{"compound": "single-layer HfS2 capped with an oppositely oriented MgCl2 monolayer in the AbC AcB arrangement", "system": "sites lettered from the bottom, anions in capitals, strained to a common lattice", "method": "r2SCAN+rVV10", "remark": "not checked against measurements", "interlayer gap Δz between the interfacial atomic planes [Å]": 3.106, "ΔV (top vacuum − bottom vacuum) [mV]": 76.9, "interlayer shear phonon frequency with the layers treated as rigid [cm-1]": 18.5, "rigid-layer LBM frequency [cm-1]": 38.0, "net electron gain of the top layer from the bottom layer [×10¹² cm⁻²]": -1.96}
{"compound": "magnesium monoxide (MgO)", "system": "rhodium replacing magnesium, net spin 1 μB at charge 0 and 2 μB at charge -1", "method": "HSE", "ε(0/-1) − Ev [eV]": 4.44, "Ec − ε(0/-1) [eV]": 2.10}
{"compound": "amorphous phase of In-Ga-Zn-O with 2:1:3 cation stoichiometry", "system": "O atom (bonded to 1 In and 2 Zn; to 2 In and 2 Zn without the defect; 2.50 Å from the defect) at an O vacancy (charge +2; the missing O was bonded to 1 Ga and 3 Zn; nearest metals Zn at 2.3 Å, Zn at 2.4 Å, Zn at 2.6 Å, Ga at 3.0 Å and Zn at 3.4 Å)", "method": "LAK on r2SCAN geometries", "remark": "such values missed their lab check; a learned potential made the glass", "nuclear quadrupole coupling constant C_Q of ¹⁷O [MHz]": 4.91}
{"compound": "amorphous SiO2 on amorphous InGaZnO4 (model 2)", "system": "Si atom (bonded to 4 O at 1.60 to 1.64 Å; 3.4 Å from the defect's centre; 1.2 Å into the amorphous SiO2 from the interface) at an O vacancy (charge 0; 2.9 Å into the amorphous SiO2 from the interface) in a stack", "method": "HSE06 ΔSCF", "remark": "atoms' shifts narrowly missed their lab check; one small model of the interface; includes a wider rearrangement of the stack; atoms move off their sites; the carrier is trapped on other atoms nearby; the frozen core made Si's shifts 12% too large in test molecules", "silicon 2p binding energy minus its average over the interior of the amorphous SiO2 lacking the defect [eV]": -0.45}
{"compound": "2-propanol adsorbed on bare Pt(111)", "system": "coverage 0.94 per nm², intact", "method": "vdW-DF2", "remark": "the same calculation in r2SCAN+rVV10 missed its lab check", "E_slab+ads − E_slab − E_ads,free [eV]": -0.56}
{"compound": "bare α-Al2O3(1-102)", "system": "ordered monolayer of the amine C6H7N (R-NH2 → RNH2*, R = phenyl)", "method": "BEEF-vdW on rev-vdW-DF2 geometries", "remark": "this kind of calculation missed its lab check", "grafting density σ with the lower energy per molecule (tested at 2.74 and 4.11) [molecules/nm²]": 2.74}
{"compound": "dissociation of adsorbed Al(CH3)2Cl into adsorbed Al(CH3)Cl and CH3 on the Al-terminated (110) surface of D0₂₃ ZrAl3", "method": "optB88-vdW//rev-vdW-DF2", "remark": "the same calculation in rev-vdW-DF2 missed its lab check; no saddle, as the path falls straight to the products; the top lies below the separated reactants or products", "energy barrier of the proposed pathway from the adsorbed reactant [eV]": -0.06, "apparent activation energy along the proposed path, relative to the reactant in the gas phase [eV]": -1.48}
{"compound": "adsorbed Ni monomer on Au(111) stretched biaxially by 1.5%", "method": "r2SCAN+rVV10", "remark": "this method missed its lab check on metal adatoms", "energy change on adsorbing an isolated atom on the surface (negative if bound) [eV]": -3.123}
{"compound": "ZnF2(110) slab", "system": "reaction Zn* + 2 F* + 2 Hacnac(g) → Zn vacancy + Zn(acnac)2(g) + 2 HF(g) (acnac = 4-iminopent-2-en-2-olate) at a top Zn atom (originally bonded to 5 F), 1.65 nm² cell", "method": "ωB97M-V//r2SCAN+rVV10", "remark": "r2SCAN+rVV10 missed its lab check on which materials etch", "overall ΔE per removed atom [eV]": 2.89}
{"compound": "slab model of the tetragonal ZrO2 (101) surface (P42/nmc, free-standing, 6 cation layers)", "system": "indexed on a 3.6 × 3.6 × 5.2 Å cell, with 2 H2O taken up on each face, doped with 2 Gd for Zr and 1 O vacancy per 45 Å² cell, dopants in the second cation layer", "method": "LDA on r2SCAN+rVV10 geometries", "remark": "not checked against measurements; includes a lasting rearrangement of the host; sensitive to the arrangement of H", "ΔE_vac(doped) − ΔE_vac(undoped) with ΔE_vac taken as dopant-side face minus far face [eV]": -0.63}
{"compound": "amorphous In-Zn oxide (In:Zn = 1:2)", "system": "O atom (neighbours Zn at 1.86 Å (which has 4 O), Zn at 1.90 Å (4 O), Zn at 1.90 Å (4 O)), defect-free, quenched sample 6, 1 eV broadening, energy scale calibrated to ZnO's measured peak", "method": "r2SCAN with half a core hole", "remark": "such values missed their lab check; a learned potential made the glass", "O K-edge absorption onset at a cross section of 0.25 Mb [eV]": 531.57, "intensity-weighted mean energy of the O K-edge absorption (528–548 eV) [eV]": 538.66, "energy position of peak 1 of 3 in the O K-edge X-ray absorption near-edge structure [eV]": 534.9, "E_peak (O K-edge XAS, 2nd of 3 peaks) [eV]": 536.8, "hν at O K-edge XAS peak 3 of 3 [eV]": 539.4}
{"compound": "Sc,Cl-codoped t-Hf0.5Zr0.5O2 (P42/nmc) with 6.25% Sc on the cation sublattice and 3.12% Cl on the anion sublattice", "system": "stress-free, one quasi-random Hf15Zr15Sc2O62Cl2 cell", "method": "HSE", "remark": "not checked against measurements; the tetragonal cell is distorted, and is tetragonal only on average", "ε∞ (mean)": 4.52}
{"compound": "Ru(0001), with a full layer of H in fcc hollows", "system": "surface Ru atom (bonded to 4 H and 9 Ru; 0.1 Å above the adsorbate-free surface's top heavy atom) beside intact adsorbed SO2, coverage 0.99 per nm²", "method": "r2SCAN+rVV10", "remark": "a bond of the surface opens", "min. Ru-H bond distance [Å]": 1.59, "longest Ru–H bond length [Å]": 1.83, "Ru-Ru bond length (min) [Å]": 2.71, "longest Ru–Ru bond length [Å]": 2.74}
{"compound": "Pca2₁ HfO2 with 6.25% Gd on cation sites, compensated by vacancies on 1.56% of O sites", "system": "(001) film at +1% biaxial strain, one quasi-random Hf30Gd2O63 cell, uniform polarization reversal through the tetragonal structure", "method": "r2SCAN+rVV10", "remark": "the tetragonal structure is no minimum here, so the path may pass by others; 4f levels left out", "V‡ per cation site [Å3]": 34.05, "computed bandgap (at the transition state) [eV]": 4.13}
{"compound": "additional indium atom in the amorphous Ga2O3 matrix", "system": "charge +1, Fermi level at mid-gap, mean over cells' lowest sites", "method": "DD-PBE0 on r2SCAN geometries", "remark": "not checked against measurements; a learned potential made the glass; charge or spin leaves the guest in some cells; an electronic state is unsure; this method may prefer other sites", "formation energy with μ_In set to the energy of an isolated In atom [eV]": -2.82}
{"compound": "reaction step Ta(NH2)Br5(ad) → Ta(HBr)(NH)Br4(ad) over ε-TaN(10-11) with nitrogen termination", "method": "harmonic transition-state theory on RPBE//rev-vdW-DF2", "remark": "only an estimate, as no saddle converged", "log10 of the forward rate coefficient in s⁻¹ at 200 °C": -1.5, "log10 of the forward rate coefficient in s⁻¹ at 300 °C": 1.2, "log10 of the forward rate coefficient in s⁻¹ at 400 °C": 3.1}
{"compound": "cubic indium monoarsenide (InAs)", "space_group": "F-43m", "system": "in shear on (111) along [11-2], other stresses relaxed", "method": "r²SCAN", "true shear stress τ at γ = 21% [GPa]": 3.12, "true shear stress τ at γ = 24.5% [GPa]": 3.37, "true shear stress τ at γ = 28% [GPa]": 3.56, "true shear stress τ at γ = 31.5% [GPa]": 3.72, "true shear stress τ at γ = 35% [GPa]": 3.81, "true shear stress τ at γ = 38.5% [GPa]": 3.81}
{"compound": "bixbyite In2O3", "space_group": "Ia-3", "system": "P on O's site, charge +3, P relaxed off the site, like an interstitial beside a vacancy, no free-carrier scattering, 1e20 defects/cm³", "method": "PBEsol (partly with r2SCAN force constants) + T-matrix and Boltzmann transport", "remark": "the same calculation in r2SCAN missed its lab check on dopants that give free carriers; the defect's scattering is probably a little low", "κL at 200 K [W/(m K)]": 8.77, "κL at 400 K [W/(m K)]": 5.39, "κL at 600 K [W/(m K)]": 4.13}
{"compound": "cubic elemental rhodium (Rh)", "space_group": "Fm-3m", "system": "freestanding (111) thin film (t = 3.08 nm), 14 atomic layers, with 8 O atoms/nm² adsorbed in an ordered layer on the top face, 300 K, current along [10-1], by projection on atomic spheres", "method": "r²SCAN", "G_ads/G_total (ballistic, adsorbed O) [%]": 0.4, "relative contribution of atomic layer 1 from the top to the ballistic conductance [%]": 6.4, "relative contribution of atomic layer 2 from the top to the ballistic conductance [%]": 7.3, "relative contribution of atomic layer 3 from the top to the ballistic conductance [%]": 6.9, "relative contribution of atomic layer 4 from the top to the ballistic conductance [%]": 6.9, "relative contribution of atomic layer 5 from the top to the ballistic conductance [%]": 7.1}
{"compound": "tetragonal Nb4N3", "space_group": "I4/mmm", "system": "Au impurity, rich limits set by the pure elements or spontaneous vacancies, ignoring other compounds", "method": "RPBE on r2SCAN geometries", "remark": "not checked against measurements", "equilibrium interstitial diffusion activation energy Q in the Nb-rich limit, measured from its lowest-energy site [eV]": 4.98, "equilibrium interstitial diffusion activation energy Q in the N-rich limit, measured from its lowest-energy site [eV]": 6.35}
{"compound": "V_Ga near the SiO2/GaN interface on the polar faces of GaN", "system": "6.0 Å into the GaN from interface 1, the Ga face, (0001), of GaN against SiO2, at a site bonded to 4 N", "method": "HISS", "remark": "one site in one model; not converged with the cell's size; an unsure charge correction; the same calculation in HSE06 missed its lab check", "-1/-2 CTL relative to the GaN VBM [eV]": 2.16, "-2/-3 CTL relative to the GaN VBM [eV]": 2.63}
{"compound": "aluminium nitride (AlN)", "system": "carbon–magnesium complex (C_N–Mg_Al), charge +1, spin 1/2, about C1 symmetry, nucleus: Mg with 3 N at 1.99 to 2.05 Å and 1 C at 2.37 Å, part of the defect, 2.37 Å from the atom with the most spin", "method": "HSE", "remark": "this charge is never the stable one; the isotropic part lacks core polarization", "isotropic part of the ²⁵Mg hyperfine tensor [MHz]": -4.53, "²⁵Mg axial hyperfine parameter b (A∥ = a + 2b) [MHz]": -1.57}
{"compound": "polar orthorhombic (Pca21) Hf0.75Zr0.25O2 with Ti on 3.12% of the cation sites", "system": "stress-free, one quasi-random Hf23Zr8TiO64 cell, lowest unconstrained path found for polarization reversal in 32 formula units", "method": "GGA-PBEsol", "remark": "not checked against measurements", "activation barrier for ferroelectric switching [meV per formula unit]": 56.4}
{"compound": "amorphous oxide of Ga and Zn in the atomic ratio 2:1", "system": "O atom (bonded to 1 Ga and 3 Zn; to 1 Ga and 2 Zn without the defect; 2.87 Å from the defect) at interstitial H (charge -1; as H on metal; nearest metals Ga at 1.6 Å, Zn at 1.8 Å, Ga at 2.9 Å, Ga at 3.2 Å and Zn at 3.2 Å)", "method": "r²SCAN", "remark": "not checked against measurements; a learned potential made the glass; usually not the lowest form at this charge; without the cell's charged background, about 0.2 eV higher per unit of positive charge; with the core hole its sign may differ", "O 1s binding energy shift in the initial-state approximation, relative to the O mean in the pristine film [eV]": -0.33, "O 1s binding energy shift in the initial-state approximation, relative to the same atom without the defect [eV]": 0.20}